With r2SCAN+rVV10, we obtain for Sc$_2$InSe$_4$ [C2/m, #12] an average surface energy of the equilibrium crystal shape of 0.52 J/m2, a dominant facet family's share of the equilibrium crystal shape (ECS) area of 28 %, a degree of flatness of the equilibrium particle shape of 1.187, an elongation of the equilibrium morphology of 1.29, a sphericity of the Wulff shape of 0.91 and a formation energy of a 5-nanometer particle of -1.424 eV atom⁻¹.

Calculations on InAlO$_3$ [P6$_3$/mmc, #194] with HSE06 with spin-orbit coupling where it matters, at 300 K yield an n-type DOS effective mass m$_d$* at the HSE06 level of 0.30 m_e.

With HSE06 hybrid DFT, we obtain for ordered Sn$_{0.5}$Ge$_{0.5}$O$_2$ [Cmmm, #65] a ΔH$_f$ of -1.64 eV atom⁻¹.

Calculations on Zn$_3$BeS$_4$ [R3m, #160] with r2SCAN meta-GGA yield a mass density of 3.78 g/cm3, an energy relative to the most stable decomposition products of 36 meV per atom and an atomisation energy per atom of 3.50 eV atom⁻¹.

With r2SCAN+rVV10, we obtain for Cu$_2$ZnIn$_2$S$_5$ (5 1 0) [C222$_1$, #20] a surface formation energy of 0.74 J/m2.

Calculations on Ni$_2$PdP (0 2 1) [Cmcm, #63] (without spin polarization) with r2SCAN meta-GGA yield a surface formation energy of 1.66 J/m2.

Calculations on Ba$_2$PdSi [R3m, #160] with r2SCAN+rVV10 yield a net magnetization of 0.00 μB per atom.

With r2SCAN meta-GGA, we obtain for Ta$_3$Au$_4$ [I4/mmm, #139] (remark: the magnetic order is undecided) a net magnetization of 0.00 μB per atom.